cyclo[C(CH₂CH₃)(SiCl)CHCHCHCH]* → EtCp* + SiCl* on Ni/Si-terminated NiSi(111) by rev-vdW-DF2 (remark: this method missed its lab check; the surface itself rearranges) → energy barrier for the surface reaction from the adsorbed initial state 0.65 eV
detachment of C₂H₄ from surface-bound Ir(C₂H₄), with both C₂H₄ and Ir staying adsorbed, on Ir(111) by r2SCAN+rVV10//rev-vdW-DF2 (remark: the same calculation in rev-vdW-DF2 missed its lab check) → energy barrier for the surface reaction from the adsorbed initial state 1.11 eV
reaction MoH2Cp2* → MoH2(Cp)* + (Cp)* on Mo(110) precovered with 1.1 (Cp) per nm², 1.75 nm² cell by optB88-vdW//rev-vdW-DF2 (remark: the same calculation in rev-vdW-DF2 missed its lab check on clean surfaces' barriers; it may split as it lands; the barrier may be far too high, as the path may not begin at the reactant's lowest pose) → energy barrier for the surface reaction from the adsorbed initial state 0.42 eV
CHC(C)O* dissociation into CCO* and CH* on Cu(111) by optB88-vdW//rev-vdW-DF2 (remark: the same calculation in rev-vdW-DF2 missed its lab check; a lower path, on which other bonds change too, may exist) → energy barrier for the surface reaction from the adsorbed initial state 0.59 eV
dissociation step *Al(CH₃)Cl → *AlCl + *CH₃ on the (110) facet of CoAl terminated by both Al and Co by optB88-vdW//rev-vdW-DF2 (remark: the same calculation in rev-vdW-DF2 missed its lab check) → energy barrier for the surface reaction from the adsorbed initial state 0.36 eV
elementary step N(CH₃)₂* → CH₃NCH₂* + H* at the Al/Ir-terminated (110) surface of IrAl by r2SCAN+rVV10//rev-vdW-DF2 (remark: the same calculation in rev-vdW-DF2 missed its lab check) → energy barrier for the surface reaction from the adsorbed initial state 0.30 eV
I atom transfer from adsorbed SiI₃OH to the Si-terminated Mo₃Si(110) surface, leaving SiI₂OH* by optB88-vdW//rev-vdW-DF2 (remark: the same calculation in rev-vdW-DF2 missed its lab check; the barrier may be too low, as DFT didn't follow the whole path) → energy barrier for the surface reaction from the adsorbed initial state 0.38 eV, apparent activation energy relative to the gas-phase reactant -1.96 eV
elementary step CH₂OH* + * → CHOH* + H* on Ru(0001) by r2SCAN+rVV10//rev-vdW-DF2 (remark: the same calculation in rev-vdW-DF2 missed its lab check) → energy barrier for the surface reaction from the adsorbed initial state 0.27 eV
the reaction CH2NH2* → CH2NH* + H* on Rh(111) by r2SCAN+rVV10//rev-vdW-DF2 (remark: the same calculation in rev-vdW-DF2 missed its lab check; the slab's lower magnetic state isn't used) → energy barrier for the surface reaction from the adsorbed initial state 1.28 eV
Cl atom transfer from adsorbed MoOCl₄ to the Si-terminated Mo₅Si₃(110) surface, leaving MoOCl₃* by r2SCAN+rVV10//rev-vdW-DF2 (remark: the same calculation in rev-vdW-DF2 missed its lab check; it probably has a faster way to split) → energy barrier for the surface reaction from the adsorbed initial state 0.12 eV, apparent activation energy relative to the gas-phase reactant -3.72 eV
the reaction CH2NH* → CHNH* + H* on Si-terminated MnP-type RhSi(011) (axes b < a < c) by RPBE//rev-vdW-DF2 → energy barrier for the surface reaction from the adsorbed initial state 0.76 eV, apparent activation energy relative to the gas-phase reactant -0.04 eV
elementary step CH₃NC(CH₃)NCH₂* → CH₃NC(CH₃)NCH* + H* at the Co/Si-terminated (100) surface of CoSi by rev-vdW-DF2 (remark: this method missed its lab check) → energy barrier for the surface reaction from the adsorbed initial state 0.89 eV, apparent activation energy relative to the gas-phase reactant -2.23 eV